DFT results

RPBE run on Ti diffusion along the Σ3(111)[1-10] symmetric tilt GB in fcc Cu (remark: the same calculation in r2SCAN missed its lab check) finished: ΔE for moving the solute from its most stable bulk Cu site to the segregation site (negative = downhill) = 0.01 eV
RPBE run on Cl diffusion along the coincidence interface of Cu(111) with Ta-terminated trigonal Ta2N(0001), matched at 13:9 surface cells, rotated by 13.9°, Ta2N strained by -1.2% and -1.2% (remark: the same calculation in r2SCAN missed its lab check; an idealized interface) finished: ΔE for moving the solute from its most stable bulk Cu site to the segregation site (negative = downhill) = -0.85 eV
PBEsol run on Zr diffusion along the coincidence interface of Cu(111) with C-terminated 3C-SiC(-1-1-1), matched at 13:9 surface cells, rotated by 13.9°, SiC strained by -1.4% and -1.4% (remark: the same calculation in r2SCAN missed its lab check; an idealized interface) finished: ΔE for moving the solute from its most stable bulk Cu site to the segregation site (negative = downhill) = -2.04 eV
r2SCAN+rVV10 run on C diffusion along the coincidence interface of Cu(111) with two sheets of 2H-MoS2, matched at 19:12 surface cells, rotated by 6.6°, MoS2 strained by -0.2% and -0.2% (remark: the same calculation in r2SCAN missed its lab check; an idealized interface) finished: ΔE for moving the solute from its most stable bulk Cu site to the segregation site (negative = downhill) = -0.23 eV
PBEsol run on In diffusion along the coincidence interface of Cu(111) with N-terminated WC-type TaN(0001), matched at 4:3 surface cells, rotated by 30°, TaN strained by -0.6% and -0.6% (remark: the same calculation in r2SCAN missed its lab check; an idealized interface) finished: ΔE for moving the solute from its most stable bulk Cu site to the segregation site (negative = downhill) = -0.01 eV
RPBE run on B diffusion along the Cu(111)/Ti-terminated TiN(111) coincidence interface, matched at 4:3 surface cells, rotated by 30°, TiN strained by -2.4% and -2.4% (remark: the same calculation in r2SCAN missed its lab check; an idealized interface) finished: ΔE for moving the solute from its most stable bulk Cu site to the segregation site (negative = downhill) = -1.25 eV